Simulation summary

Compound & Space group & Method & Result & observed \\
\hline
V$_{2}$WO$_{7}$ & P2$_{1}$/c & r²SCAN+U+rVV10 & density ρ 6.19 g/cm3; energy above the convex hull of competing phases 52 meV/atom & V2WO7 (monoclinic, C2): density = 5.41 g/cm³ (directly measured, not X-ray) \\
Ni$_{3}$SnTe$_{4}$ & R3m & r²SCAN+rVV10 & density ρ 7.74 g/cm3; energy above the convex hull of competing phases -2 meV/atom; cohesive energy E$_{c}$ 3.80 eV/atom; electronic density of states at the Fermi level N(E$_{F}$) 0.44 per eV per atom & - \\
BaPtTe$_{2}$ & Cmcm & DFT (r2SCAN) & density ρ 7.10 g/cm3; cohesive energy E$_{c}$ 4.15 eV/atom; electronic density of states at the Fermi level N(E$_{F}$) 0.082 per eV per atom & - \\
NiB$_{8}$ & P$\bar{1}$ & DFT (r2SCAN) & density ρ 3.58 g/cm3; energy above the convex hull of competing phases 70 meV/atom; cohesive energy E$_{c}$ 6.00 eV/atom; electronic density of states at the Fermi level N(E$_{F}$) 0.11 per eV per atom & - \\
BaFeCoAs2 & I-4m2 & DFT (r2SCAN) & density ρ 6.43 g/cm3; energy above the convex hull of competing phases 48 meV/atom; cohesive energy E$_{c}$ 4.08 eV/atom; electronic density of states at the Fermi level N(E$_{F}$) 0.39 per eV per atom & - \\
Ni3VO5 & Pbcm & r²SCAN+U & density ρ 5.68 g/cm3; energy above the convex hull of competing phases 23 meV/atom & - \\
Th$_{5}$CdAs$_{4}$ & I4/m & r²SCAN+rVV10 & density ρ 9.43 g/cm3; energy above the convex hull of competing phases 86 meV/atom; cohesive energy E$_{c}$ 5.76 eV/atom; electronic density of states at the Fermi level N(E$_{F}$) 0.51 per eV per atom & - \\
LuMoO$_{3}$ & P$\bar{1}$ & DFT (r2SCAN) & density ρ 8.58 g/cm3; energy above the convex hull of competing phases 117 meV/atom; cohesive energy E$_{c}$ 6.48 eV/atom & - \\
NiRuO3(OH) & Pm & r²SCAN+U & density ρ 5.84 g/cm3; energy above the convex hull of competing phases 11 meV/atom; electronic density of states at the Fermi level N(E$_{F}$) 0.04 per eV per atom & - \\
LaBi$_{2}$ScO$_{6}$ & P2$_{1}$ & r²SCAN+rVV10 & density ρ 7.84 g/cm3; energy above the convex hull of competing phases 84 meV/atom; cohesive energy E$_{c}$ 5.60 eV/atom & - \\
Cu2MnTiO6 & P21/m & r²SCAN+U & density ρ 5.18 g/cm3; energy above the convex hull of competing phases 38 meV/atom & - \\
(CO2)3(Cl2) & R-3c & DFT (r2SCAN) & density ρ 1.54 g/cm3; energy above the convex hull of competing phases 35 meV/atom; cohesive energy E$_{c}$ 4.96 eV/atom & - \\
YNiO(BO$_{3}$) & P1 & r²SCAN+U & density ρ 4.72 g/cm3; energy above the convex hull of competing phases 102 meV/atom & - \\
LiMnOsTcO6 & C2 & r²SCAN+U & density ρ 7.14 g/cm3; energy above the convex hull of competing phases 62 meV/atom & - \\
Zn$_{3}$WO$_{5}$ & Pmc2$_{1}$ & DFT (r2SCAN) & density ρ 7.60 g/cm3; energy above the convex hull of competing phases 49 meV/atom; cohesive energy E$_{c}$ 4.71 eV/atom; electronic density of states at the Fermi level N(E$_{F}$) 0.06 per eV per atom & - \\
Zn$_{3}$HfPN$_{5}$ & Cmc2$_{1}$ & r²SCAN+rVV10 & density ρ 7.17 g/cm3; energy above the convex hull of competing phases 27 meV/atom; cohesive energy E$_{c}$ 4.75 eV/atom & - \\